Within r²SCAN, Ir3 K2 O12 Pa1 (C2) is found to have a volume of 15.6 Å³ per atom. Br3 Fr4 H1 (Cmmm) was studied in r2SCAN+rVV10, where its volume equals 46.6 Å³ per atom. Hg1 O9 Ra3 Ta2 (P-3m1) was studied in r²SCAN, where its volume equals 15.3 Å³ per atom. Within r²SCAN, LiCa2SiN3 (P21/c) is found to have a volume of 12.6 Å³ per atom. Within r2SCAN+rVV10, Bi5 S8 (F-43m) is found to have a volume of 29.7 Å³ per atom. Al1 Fe2 (Immm) was studied in r²SCAN, where its volume equals 12.4 Å³ per atom. Within r²SCAN, Ba1 Ca2 Ga2 (I4/mmm) is found to have a volume of 32.7 Å³ per atom. Ta2VB6 (P6/mmm) was studied in r²SCAN, where its volume equals 8.8 Å³ per atom. Within r2SCAN+rVV10, Br4 Na2 Sr1 (Imma) is found to have a volume of 33.3 Å³ per atom. Within r²SCAN, Ag1 La3 Pd1 (P-1) is found to have a volume of 29.0 Å³ per atom. Ag1 Ca4 (I-42d) was studied in r²SCAN, where its volume equals 37.6 Å³ per atom. Br4 Ce1 Cs1 (Cmcm) was studied in r2SCAN+U, where its volume equals 44.7 Å³ per atom.